DFT results

formula, system, theory, remark, Arrhenius activation energy of the reaction from the adsorbed state (400 °C) [eV], log10 of the rate constant of the reaction from the adsorbed state in s⁻¹ (400 °C), "log10 of the forward rate per site in s⁻¹, ignoring the reverse reaction (400 °C)"
clean (100) surface of TiN, "reaction MoO2Cl2 → MoO2Cl* + Cl* at a full inhibitor layer of pivalic acid (bound by tBuCOOH → C5H9O2* + ½ H2; 3.9 per nm²), 1.78 nm² cell, gas at 10 Pa", transition-state theory on rev-vdW-DF2//r2SCAN+rVV10, "not checked against measurements; its electronic state is in doubt; the adsorbed precursor is ionized, so this holds only at about one per cell; the reference layer relaxed to a lower form; with estimated vibrations", 2.11, -5.2, -14.6